K5H4F in R-3m / PBEsol / elastic Debye temperature: 318.8 K
Ge4C in C2/m / GFN1-xTB (tight binding) / elastic Debye temperature: 323.9 K
BAl3P3Sb in P3m1 / PBEsol / elastic Debye temperature: 374.4 K
KSeAsS in Cc / HSE06 / elastic Debye temperature: 121.6 K